Q: What does GGA-PBEsol give for cubic LiTaRuGe (space group F-43m)?
A: The calculated minimum direct band gap is 1.654 eV.

Q: What does GGA-PBEsol give for trigonal BaZrSb2O8 (space group P-3m1) (remark: without LO-TO splitting)?
A: The highest Γ-point phonon frequency is 910 cm-1.

Q: What does PET-MAD-S 1.6+D3(BJ) (machine-learned potential) give for trigonal MgLaCuP2 (space group P3m1) (-2.4% biaxial strain parallel to (11-20))?
A: The strain energy is 11.61 meV/atom and the average of the two in-plane principal stresses (tension taken as positive) is -3.993 GPa.

Q: What does PET-OMAD-S (machine-learned potential) give for monoclinic Sc2InAlN4 (space group P2/m)?
A: The formation energy is -1.25 eV/atom.

Task: estimate the HSE result for Ra2YMoO6 (space group Fm-3m) (-1.5% biaxial strain in the (001) plane).
Answer: mean atomic volume 14.7 A^3/atom

Task: estimate the r²SCAN result for NaLi3Sr2S4 (space group Cm) (remark: without LO-TO splitting).
Answer: highest Γ-point phonon frequency 385 cm-1

Task: estimate the GGA-PBEsol result for trigonal Lu3AsS2 (space group P-3m1).
Answer: elastic constant C33 154.1 GPa, elastic constant C44 88.84 GPa, direction-averaged Drude plasma frequency 5.231 eV, ab-plane unscreened plasma frequency 5.438 eV, bare c-axis plasma frequency ωp,c 4.791 eV and ρ0λ averaged over transport directions 14.77 10⁻¹⁶ Ω m²

Q: What does DFT-LDA give for monoclinic W2V2Si3Ge (space group Pm) (remark: doubtful: it includes the strain energy of another functional's geometry)?
A: The formation energy is -0.17 eV/atom.